Formula, Space group, Case, Method, Density of electronic states g(E) within roughly 0.4 eV on either side of the Fermi level [states/eV per atom], Spin polarization around the Fermi energy [%], Maximum local spin moment [Bohr magnetons]
TiCr2NbO8, "C222, orthorhombic", pressurized to 6 GPa, v2-sregTM, 0.198, 99.80, 2.367